Relaxed structures from a DFT study of a free-standing (001) film of 6 cation layers cut from antipolar orthorhombic (Pbca) ZrO2; indexed on a 10.1 × 5.3 × 5.1 Å cell, bare, doped with 2 Gd for Zr and 1 O vacancy per 53 Å² cell

They can include metastable forms, forms that only their symmetry keeps from distorting, and reference structures, such as a clean host or a free molecule. Many lattices were held, and may come from another functional. Learned potentials proposed many of the starting structures, and made any amorphous part.

A film (2 Gd, 47 O and 22 Zr atoms), relaxed in r2SCAN+rVV10:
71
Lattice="5.2627 0 0 0 10.0684 0 0 0 29" pbc="T T F"
O 4.229 0.04 6.985
O 1.607 5.102 7.003
O 1.868 1.993 7.694
O 4.502 3.154 7.693
Zr 0.011 1.383 8.136
Zr 2.648 3.753 8.146
Zr 0.439 6.121 8.234
Zr 3.065 9.081 8.214
O 4.63 7.932 8.738
O 1.994 7.265 8.771
O 4.005 5.308 9.306
O 1.364 9.898 9.264
O 3.916 0.307 9.494
O 1.29 4.821 9.523
O 0.585 2.138 10.189
O 3.221 2.998 10.186
Zr 5.179 8.927 10.646
Zr 2.406 1.219 10.703
Zr 5.035 3.912 10.722
Zr 2.543 6.239 10.677
O 0.728 7.177 11.305
O 3.35 8.007 11.261
O 4.039 0.26 11.938
O 1.303 9.868 11.911
O 1.414 4.852 12.001
O 3.935 5.329 11.976
O 4.626 2.998 12.645
O 2.008 2.129 12.659
Zr 0.177 1.201 13.216
Zr 2.859 8.922 13.184
Zr 2.838 3.909 13.268
Zr 0.259 6.234 13.252
O 4.662 8.001 13.773
O 2.033 7.171 13.881
O 1.386 9.879 14.439
O 3.919 0.227 14.467
O 1.31 4.833 14.564
O 4.044 5.314 14.559
O 0.646 2.168 15.108
O 3.358 2.948 15.165
Zr 2.455 1.189 15.702
Zr 5.152 8.888 15.696
Zr 5.116 3.951 15.761
Zr 2.441 6.204 15.909
O 0.61 7.081 16.298
O 3.356 7.957 16.36
O 4.097 0.256 17.013
O 1.349 9.806 16.972
O 1.283 4.757 17.167
O 3.855 5.086 17.19
O 1.902 2.185 17.434
Zr 2.916 8.956 18.23
Zr 0.354 1.06 18.371
Zr 2.615 3.771 18.544
Zr 0.125 6.049 18.512
O 4.474 2.775 18.611
O 1.873 7.182 18.643
O 4.364 7.734 19.127
O 1.432 9.688 19.523
O 4.07 0.247 19.61
O 1.346 4.874 19.779
O 1.541 2.197 19.895
O 3.965 5.031 19.863
Gd 2.669 6.701 20.677
Gd 5.139 3.353 20.773
Zr 5.21 8.907 20.962
Zr 2.555 0.753 21.14
O 0.622 7.112 21.356
O 3.288 8.792 21.569
O 3.541 2.305 21.792
O 0.821 0.302 22.015

A film (2 Gd, 47 O and 22 Zr atoms), relaxed in r2SCAN+rVV10:
71
Lattice="5.2627 0 0 0 10.0684 0 0 0 29.3" pbc="T T F"
O 1.577 4.954 6.985
O 4.205 9.957 6.976
O 1.838 1.841 7.663
O 4.47 3.004 7.672
Zr 5.25 1.239 8.12
Zr 2.618 3.602 8.127
Zr 0.407 5.971 8.214
Zr 3.04 8.936 8.205
O 4.598 7.785 8.731
O 1.961 7.121 8.759
O 3.969 5.157 9.275
O 1.339 9.751 9.265
O 3.886 0.162 9.489
O 1.258 4.676 9.502
O 0.561 1.992 10.155
O 3.187 2.845 10.167
Zr 5.153 8.79 10.632
Zr 2.371 1.074 10.699
Zr 5.005 3.762 10.7
Zr 2.507 6.101 10.658
O 0.692 7.042 11.297
O 3.331 7.86 11.261
O 4.018 0.107 11.944
O 3.902 5.176 11.931
O 1.267 9.718 11.925
O 1.369 4.702 11.972
O 1.953 1.971 12.64
O 4.595 2.828 12.615
Zr 0.147 1.055 13.24
Zr 2.796 3.759 13.232
Zr 0.216 6.075 13.232
Zr 2.831 8.785 13.17
O 2.009 7.022 13.813
O 4.571 7.793 13.911
O 3.885 0.057 14.466
O 4.023 5.134 14.473
O 1.37 9.694 14.489
O 1.281 4.694 14.561
O 3.262 2.763 15.056
O 0.591 1.967 15.182
Zr 2.439 1.029 15.723
Zr 5.01 3.753 15.785
Zr 2.451 6.084 15.776
Zr 5.08 8.813 15.783
O 0.847 7.13 16.312
O 3.611 7.624 16.86
O 3.978 0.18 16.957
O 3.682 4.975 16.962
O 1.195 9.725 17.108
O 1.213 4.68 17.2
O 2.029 1.912 17.589
O 4.422 2.815 17.613
Zr 0.15 1.203 18.167
Gd 5.135 6.217 18.246
Zr 2.632 3.698 18.391
Gd 2.898 9.064 18.562
O 1.334 7.619 19.301
O 3.732 5.028 19.519
O 4.643 0.034 19.614
O 0.888 2.574 19.683
O 1.125 5.086 20.132
O 3.957 7.571 20.065
O 3.49 2.668 20.394
O 1.868 9.988 20.585
Zr 0.369 8.558 20.721
Zr 2.582 6.27 20.937
Zr 4.903 4.008 21.069
Zr 1.914 1.818 21.155
O 1.357 7.452 22.015
O 3.735 5.207 22.136
O 0.688 2.794 22.324

A film (2 Gd, 47 O and 22 Zr atoms), relaxed in r2SCAN+rVV10:
71
Lattice="5.2627 0 0 0 10.0684 0 0 0 29.2" pbc="T T F"
O 1.571 4.96 7.024
O 4.193 9.975 7.007
O 1.834 1.854 7.717
O 4.466 3.019 7.716
Zr 5.239 1.249 8.157
Zr 2.613 3.616 8.17
Zr 3.029 8.947 8.236
Zr 0.402 5.982 8.252
O 4.595 7.798 8.746
O 1.955 7.128 8.788
O 3.964 5.17 9.323
O 1.325 9.763 9.289
O 3.875 0.178 9.514
O 1.253 4.685 9.544
O 0.549 2.005 10.206
O 3.18 2.862 10.217
Zr 2.363 1.088 10.724
Zr 4.999 3.779 10.742
Zr 2.495 6.107 10.702
Zr 5.14 8.788 10.654
O 3.297 7.891 11.242
O 0.671 7.038 11.315
O 1.25 9.739 11.934
O 4.005 0.124 11.963
O 1.365 4.705 12.016
O 3.895 5.189 11.982
O 1.948 1.983 12.702
O 4.587 2.844 12.672
Zr 2.795 8.794 13.162
Zr 0.129 1.07 13.255
Zr 2.797 3.769 13.289
Zr 0.216 6.065 13.284
O 2.028 7.006 13.797
O 4.577 7.843 13.809
O 3.84 0.083 14.484
O 4.018 5.137 14.54
O 1.347 9.727 14.477
O 1.274 4.648 14.584
O 3.258 2.782 15.184
O 0.564 1.938 15.275
Zr 5.067 8.795 15.666
Zr 2.408 1.07 15.774
Zr 2.425 6.024 15.823
Zr 5.052 3.772 15.918
O 0.721 7.078 16.114
O 3.531 7.668 16.79
O 3.964 0.065 17.001
O 3.726 5.001 17.033
O 1.218 9.577 17.047
O 1.184 4.8 17.168
O 1.988 1.825 17.715
O 4.679 2.794 17.863
Zr 0.146 0.997 18.167
Gd 5.104 6.409 18.183
Zr 2.795 8.955 18.419
Gd 2.623 3.756 18.551
O 1.758 7.27 18.899
O 4.038 0.35 19.601
O 3.873 5.235 19.667
O 1.431 10.002 19.656
O 4.043 7.897 19.842
O 1.233 4.928 20.428
Zr 2.473 6.62 20.787
O 3.424 2.855 20.867
Zr 2.64 1.003 21.136
Zr 4.686 4.407 21.226
Zr 5.232 9.28 21.156
O 1.163 7.778 21.689
O 0.822 0.967 21.864
O 3.703 5.729 22.193
O 3.587 9.74 22.174

A film (2 Gd, 47 O and 22 Zr atoms), relaxed in r2SCAN+rVV10:
71
Lattice="5.2627 0 0 0 10.0684 0 0 0 29.1" pbc="T T F"
O 4.197 0.008 6.989
O 1.568 5.073 6.998
O 1.83 1.958 7.676
O 4.463 3.121 7.68
Zr 5.241 1.357 8.134
Zr 2.611 3.719 8.138
Zr 0.403 6.091 8.229
Zr 3.032 9.055 8.219
O 4.591 7.905 8.749
O 1.959 7.24 8.769
O 3.964 5.276 9.289
O 1.332 9.869 9.278
O 3.881 0.279 9.504
O 1.252 4.793 9.515
O 0.553 2.109 10.169
O 3.183 2.96 10.17
Zr 2.364 1.192 10.708
Zr 4.996 3.878 10.712
Zr 2.505 6.223 10.668
Zr 5.141 8.909 10.65
O 0.685 7.157 11.296
O 3.326 7.978 11.29
O 3.893 5.296 11.945
O 1.262 9.837 11.937
O 4.009 0.231 11.962
O 1.368 4.827 11.983
O 1.946 2.107 12.635
O 4.574 2.954 12.63
Zr 0.145 1.186 13.246
Zr 0.202 6.203 13.221
Zr 2.829 8.935 13.203
Zr 2.783 3.878 13.255
O 1.982 7.174 13.844
O 4.583 7.936 13.924
O 3.87 0.226 14.507
O 4.029 5.261 14.492
O 1.379 9.866 14.496
O 1.26 4.845 14.556
O 0.578 2.138 15.138
O 3.22 2.924 15.133
Zr 2.372 1.207 15.817
Zr 5.005 3.861 15.837
Zr 2.449 6.178 15.762
Zr 5.078 8.987 15.776
O 1.145 7.498 16.531
O 3.813 7.658 16.775
O 3.875 0.252 17.01
O 3.668 5.097 16.987
O 1.086 10.011 17.046
O 1.188 4.891 17.108
O 1.837 2.154 17.731
O 4.461 2.944 17.74
Gd 5.236 6.392 18.222
Gd 2.664 8.895 18.336
Zr 5.204 1.202 18.398
Zr 2.595 3.882 18.392
O 3.861 5.212 19.477
O 1.422 7.478 19.53
O 1.15 9.959 19.578
O 3.787 0.302 19.705
O 1.287 4.904 19.918
O 0.557 2.255 20.288
O 3.2 2.925 20.304
O 3.985 7.72 20.301
Zr 2.209 1.164 20.747
Zr 4.846 4.019 20.764
Zr 2.642 6.267 20.959
Zr 0.454 8.581 21.034
O 1.407 0.003 22.111
O 3.868 5.111 22.082
O 1.312 7.181 22.102

A film (2 Gd, 47 O and 22 Zr atoms), relaxed in r2SCAN+rVV10:
71
Lattice="5.2627 0 0 0 10.0684 0 0 0 29.5" pbc="T T F"
O 1.589 5.005 7.026
O 4.218 10.019 7.006
O 1.853 1.898 7.721
O 4.489 3.06 7.724
Zr 5.26 1.289 8.163
Zr 2.632 3.659 8.171
Zr 3.052 8.984 8.229
Zr 0.421 6.024 8.257
O 4.615 7.839 8.749
O 1.979 7.169 8.788
O 3.982 5.213 9.326
O 1.351 9.803 9.286
O 3.9 0.209 9.512
O 1.269 4.721 9.543
O 0.57 2.037 10.229
O 3.2 2.899 10.208
Zr 2.399 1.118 10.726
Zr 5.011 3.814 10.744
Zr 2.515 6.145 10.698
Zr 5.172 8.838 10.661
O 0.697 7.077 11.298
O 3.336 7.915 11.28
O 1.297 9.776 11.933
O 4.041 0.169 11.951
O 1.378 4.75 12.015
O 3.904 5.233 11.988
O 1.994 2.032 12.706
O 4.591 2.904 12.676
Zr 0.171 1.138 13.224
Zr 2.861 8.806 13.194
Zr 2.79 3.84 13.308
Zr 0.212 6.134 13.259
O 2.019 7.063 13.826
O 4.666 7.923 13.827
O 3.908 0.181 14.449
O 1.385 9.779 14.463
O 1.25 4.782 14.594
O 4.009 5.209 14.56
O 0.635 2.099 15.221
O 3.236 2.891 15.204
Zr 2.464 1.074 15.647
Zr 2.464 6.12 15.819
Zr 5.077 8.942 15.781
Zr 5.022 3.838 15.925
O 3.388 7.887 16.265
O 0.817 7.281 16.471
O 1.213 0.061 17.022
O 3.891 0.241 16.989
O 3.896 5.342 17.129
O 1.259 4.768 17.19
O 4.411 2.86 17.742
Zr 0.121 6.351 18.269
Zr 5.242 1.132 18.353
Gd 2.729 8.766 18.372
Gd 2.741 4.134 18.818
O 4.847 8.142 18.843
O 2.014 6.645 19.062
O 1.472 2.328 19.228
O 1.289 9.91 19.597
O 3.922 0.439 19.717
O 4.259 5.467 19.866
Zr 2.311 1.291 20.728
O 3.703 2.877 20.92
O 1.494 4.681 20.9
Zr 5.243 9.058 20.967
O 3.325 8.437 21.136
Zr 2.514 6.583 21.197
Zr 4.853 4.417 21.454
O 0.781 7.407 21.683
O 0.887 0.602 21.942
O 3.714 5.596 22.494

A film (2 Gd, 47 O and 22 Zr atoms), relaxed in r2SCAN+rVV10:
71
Lattice="5.2627 0 0 0 10.0684 0 0 0 29.2" pbc="T T F"
O 1.61 4.976 6.993
O 4.24 9.972 6.987
O 1.871 1.857 7.679
O 4.507 3.02 7.654
Zr 0.016 1.258 8.13
Zr 2.658 3.618 8.124
Zr 0.445 5.987 8.229
Zr 3.074 8.95 8.216
O 2 7.137 8.771
O 4.632 7.8 8.758
O 4.011 5.175 9.286
O 1.378 9.766 9.269
O 3.931 0.172 9.499
O 1.298 4.688 9.513
O 3.239 2.859 10.137
O 0.592 2.004 10.177
Zr 2.421 1.096 10.69
Zr 5.039 3.783 10.711
Zr 2.547 6.116 10.667
Zr 5.187 8.807 10.654
O 0.738 7.063 11.305
O 3.37 7.864 11.308
O 3.942 5.2 11.948
O 1.322 9.739 11.921
O 4.044 0.127 11.957
O 1.427 4.747 11.994
O 2.018 2.027 12.597
O 4.611 2.867 12.609
Zr 0.216 1.105 13.169
Zr 0.231 6.132 13.236
Zr 2.89 8.808 13.212
Zr 2.842 3.809 13.28
O 2.003 7.092 13.944
O 4.669 7.914 13.856
O 3.885 0.173 14.531
O 1.321 4.732 14.54
O 4.059 5.224 14.507
O 1.409 9.758 14.486
O 0.681 2.059 14.956
O 3.323 2.83 15.201
Zr 2.393 1.12 15.728
Zr 5.167 3.757 15.826
Zr 2.461 6.117 15.829
Zr 5.125 9.053 15.817
O 3.749 7.655 16.477
O 1.08 7.596 16.704
O 1.096 0.106 17.036
O 3.734 4.826 17.011
O 1.038 5.152 16.968
O 3.808 0.328 17.198
O 0.766 2.717 17.487
Zr 4.912 6.402 17.92
Gd 2.51 8.739 18.346
Zr 5.196 1.234 18.592
O 2.848 6.441 18.651
Gd 2.096 4.236 18.794
O 4.769 7.998 19.231
O 3.745 2.695 19.353
O 1.41 0.244 19.525
O 0.066 5.306 19.625
O 4.113 0.244 20.231
O 1.09 2.69 20.288
O 2.045 8.044 20.573
Zr 3.524 6.769 20.661
Zr 4.653 3.651 20.893
Zr 2.54 1.341 21.047
O 2.991 4.875 20.956
Zr 0.373 9.078 21.091
O 4.686 7.613 22.009
O 3.791 2.442 22.136
O 1.389 0.294 22.213

A film (2 Gd, 47 O and 22 Zr atoms), relaxed in r2SCAN+rVV10:
71
Lattice="5.2627 0 0 0 10.0684 0 0 0 29.2" pbc="T T F"
O 1.7 5.066 7.007
O 4.319 10.063 6.982
O 1.952 1.947 7.685
O 4.592 3.113 7.664
Zr 0.096 1.344 8.132
Zr 2.742 3.704 8.137
Zr 0.528 6.067 8.245
Zr 3.152 9.033 8.207
O 4.71 7.879 8.743
O 2.073 7.22 8.8
O 4.093 5.26 9.316
O 1.455 9.85 9.256
O 4.009 0.249 9.489
O 1.379 4.765 9.528
O 3.32 2.938 10.142
O 0.67 2.084 10.188
Zr 0.011 8.876 10.639
Zr 2.502 1.175 10.686
Zr 5.115 3.863 10.73
Zr 2.623 6.188 10.693
O 0.815 7.139 11.333
O 3.463 7.934 11.309
O 4.132 0.189 11.932
O 1.405 9.812 11.909
O 1.5 4.81 12.008
O 4.016 5.275 11.988
O 2.11 2.095 12.604
O 4.678 2.937 12.617
Zr 0.286 1.175 13.16
Zr 2.962 8.886 13.196
Zr 2.908 3.875 13.301
Zr 0.321 6.192 13.272
O 2.101 7.158 13.917
O 4.721 7.958 13.929
O 3.962 0.248 14.479
O 1.398 4.802 14.548
O 1.477 9.832 14.471
O 4.144 5.277 14.564
O 0.762 2.161 14.925
O 3.392 2.931 15.277
Zr 2.467 1.19 15.7
Zr 2.599 6.176 15.839
Zr 5.205 9.061 15.798
Zr 5.254 3.815 15.884
O 1.209 7.638 16.602
O 3.905 7.637 16.669
O 1.226 0.153 17.047
O 3.944 0.314 17.042
O 1.203 5.16 16.96
O 3.824 5.031 17.209
O 0.841 2.68 17.435
Zr 5.186 6.407 18.153
Gd 2.657 8.825 18.248
Zr 0.003 1.138 18.588
Gd 2.113 4.072 18.73
O 1.8 6.842 19.046
O 3.815 2.637 19.113
O 0.176 4.883 19.53
O 4.212 7.542 19.512
O 1.111 9.716 19.63
O 3.831 0.129 19.783
O 1.019 2.263 20.19
Zr 4.554 3.432 20.756
O 3.025 4.848 20.848
Zr 2.496 6.802 20.924
Zr 5.05 8.865 21.132
Zr 2.298 0.788 21.16
O 0.722 7.152 21.648
O 3.142 8.628 21.738
O 3.525 2.149 21.907
O 0.786 0.128 22.218

A film (2 Gd, 47 O and 22 Zr atoms), relaxed in r2SCAN+rVV10:
71
Lattice="5.2627 0 0 0 10.0684 0 0 0 29.5" pbc="T T F"
O 1.664 4.45 7.004
O 4.341 9.495 7.554
O 4.521 2.695 7.786
O 1.947 1.407 8.028
Zr 0.48 5.588 8.009
Zr 2.716 3.27 8.328
O 1.646 7.133 8.421
Zr 0.011 0.987 8.521
Zr 2.821 8.915 8.697
O 4.011 5.073 9.087
O 1.309 4.656 9.543
O 1.227 9.685 9.81
O 3.833 0.217 9.919
O 3.735 7.723 10.052
O 0.556 2.068 10.394
O 3.201 2.889 10.362
Zr 2.479 6.092 10.585
Zr 5.02 3.851 10.896
Zr 2.328 1.185 11.128
Zr 5.018 8.929 11.272
O 1.146 7.334 11.399
O 3.851 5.396 11.882
O 1.403 4.779 12.042
O 3.789 0.281 12.357
O 1.194 9.902 12.429
O 4.595 3.227 12.816
O 2.001 2.211 12.967
O 4.291 8.007 12.99
Gd 0.232 6.196 13.357
Zr 2.786 3.98 13.465
Zr 2.65 9.059 13.677
Gd 5.256 1.369 13.802
O 1.971 7.297 14.339
O 3.948 5.319 14.819
O 1.326 4.77 14.866
O 3.862 10.049 15.05
O 1.311 9.912 15.077
O 3.512 2.778 15.354
O 0.791 2.239 15.815
Zr 5.085 3.997 16.15
Zr 2.49 6.26 16.118
Zr 2.477 1.226 16.277
Zr 5.175 9.034 16.409
O 0.674 7.188 16.764
O 3.354 8.008 16.848
O 3.924 5.311 17.416
O 1.409 4.874 17.464
O 4.044 0.344 17.595
O 1.313 9.936 17.602
O 2.03 2.183 18.228
O 4.617 3.035 18.154
Zr 0.29 6.275 18.695
Zr 2.8 3.965 18.776
Zr 2.949 8.959 18.807
Zr 0.173 1.33 18.853
O 4.791 8.079 19.243
O 2.097 7.2 19.279
O 4.046 5.397 19.92
O 1.445 9.9 20.005
O 1.328 4.902 20.141
O 4.004 0.316 20.231
O 0.728 2.288 20.745
O 3.362 2.945 20.693
Zr 4.899 4.104 21.225
Zr 2.293 1.124 21.271
Zr 2.667 6.448 21.305
Zr 0.083 8.829 21.328
O 3.463 8.216 21.697
O 0.83 7.052 21.801
O 3.721 5.114 22.45
O 1.114 0.1 22.496

A film (2 Gd, 47 O and 22 Zr atoms), relaxed in r2SCAN+rVV10:
71
Lattice="5.2627 0 0 0 10.0684 0 0 0 29.6" pbc="T T F"
O 3.872 9.723 6.975
O 4.024 2.649 7.206
O 1.303 4.568 7.188
Zr 4.784 1.103 8.104
Zr 2.539 3.413 8.274
Zr 2.99 8.483 8.27
O 1.442 1.726 8.464
Zr 0.349 5.665 8.521
O 4.645 7.462 8.74
O 2.053 6.69 8.819
O 1.394 9.353 9.386
O 3.923 4.764 9.49
O 3.955 9.791 9.46
O 3.773 2.205 9.835
O 1.266 4.331 9.794
Zr 2.398 0.7 10.556
Zr 5.127 8.524 10.778
Zr 2.511 5.83 10.875
Zr 5.01 3.536 11.099
O 0.687 6.756 11.204
O 0.983 1.907 11.313
O 3.308 7.63 11.356
O 3.935 0.006 11.876
O 1.298 9.542 11.982
O 3.899 4.969 12.164
O 1.417 4.508 12.309
O 4.2 2.584 12.772
Zr 0.173 0.934 13.161
Zr 2.854 8.779 13.348
Gd 0.197 6.061 13.499
O 4.683 8.067 13.738
Zr 2.801 3.802 13.768
O 1.574 2.199 14.03
O 2.071 7.141 14.244
O 3.915 0.275 14.477
O 1.413 9.867 14.533
O 3.926 5.224 14.94
O 1.291 4.724 15.107
O 3.669 2.819 15.528
Zr 2.464 1.176 15.748
Gd 5.176 8.872 15.88
Zr 2.465 6.21 16.186
Zr 5.054 4.013 16.414
O 1.029 2.377 16.747
O 3.221 8.009 16.707
O 0.643 7.008 16.804
O 4.013 0.407 17.173
O 1.43 10.018 17.201
O 3.902 5.393 17.572
O 1.385 4.857 17.81
Zr 0.229 1.324 18.344
O 4.245 3.012 18.303
Zr 2.908 9.121 18.449
Zr 0.242 6.442 18.743
Zr 2.782 4.145 19.088
O 4.677 8.227 19.203
O 2.042 7.391 19.262
O 1.559 2.524 19.589
O 1.416 10.055 19.684
O 4.026 0.601 19.809
O 3.942 5.633 20.084
O 1.253 5.199 20.573
Zr 2.444 1.337 20.946
Zr 5.231 9.292 21.084
O 3.602 3.152 21.216
Zr 2.533 7.021 21.294
Zr 4.771 4.706 21.626
O 3.292 8.896 21.598
O 0.715 7.581 21.817
O 0.9 0.765 22.063
O 3.588 5.851 22.625
